Calculations on O11Sr4V4 (Pm) with r2SCAN+U and HSE06 yield a high-frequency relative permittivity of 5.72, an ε_0 − ε_∞ of 27.4, a real part of the refractive index of 2.39, a linear birefringence of 0.168, a reflectivity below the band gap of 0.168 and an electronic polarizability volume of 34.5 Å³ per formula unit.
Calculations on LuFe2O4 (Pm) with hybrid DFT (HSE06) yield a high-frequency relative permittivity of 6.92, a real part of the refractive index of 2.63, a linear birefringence of 1.179, a reflectivity below the band gap of 0.202 and an electronic polarizability volume of 12.4 Å³ per formula unit.
With DFT (r2SCAN), we obtain for As2O6Sr (P6_3/mcm) a high-frequency relative permittivity of 3.26, an ε_0 − ε_∞ of 5.84, a real part of the refractive index of 1.81, a linear birefringence of 0.149, a reflectivity below the band gap of 0.083 and an electronic polarizability volume of 11.5 Å³ per formula unit.
Calculations on CsBiO2 (C2/c) with DFT (r2SCAN) yield a high-frequency relative permittivity of 3.62, an ε_0 − ε_∞ of 8.06, a real part of the refractive index of 1.90, a linear birefringence of 0.286, a reflectivity below the band gap of 0.097 and an electronic polarizability volume of 10.9 Å³ per formula unit.
Calculations on tetragonal NdO4V with DFT (r2SCAN) yield a high-frequency relative permittivity of 3.91, an ε_0 − ε_∞ of 6.66, a real part of the refractive index of 1.98, a linear birefringence of 0.202, a reflectivity below the band gap of 0.108 and an electronic polarizability volume of 10.3 Å³ per formula unit.
With hybrid DFT (HSE06), we obtain for CsS2Tm (R-3m) a high-frequency relative permittivity of 4.53, a real part of the refractive index of 2.13, a linear birefringence of 0.097, a reflectivity below the band gap of 0.130 and an electronic polarizability volume of 14.3 Å³ per formula unit.
With hybrid DFT (HSE06), we obtain for MnO3Tm (Pnma) a high-frequency relative permittivity of 4.89, a real part of the refractive index of 2.21, a linear birefringence of 0.085, a reflectivity below the band gap of 0.142 and an electronic polarizability volume of 7.42 Å³ per formula unit.
With DFT (r2SCAN), we obtain for CdMg2O3 (P-3m1) a high-frequency relative permittivity of 3.78, an ε_0 − ε_∞ of 9.23, a real part of the refractive index of 1.94, a linear birefringence of 0.017, a reflectivity below the band gap of 0.103 and an electronic polarizability volume of 7.26 Å³ per formula unit.